DFT results

DD-RSH-CAM gives Sc on In's site in InAl3P4 [P-43m] (an ordered alloy) an only thermodynamically stable charge state of 0.00 e.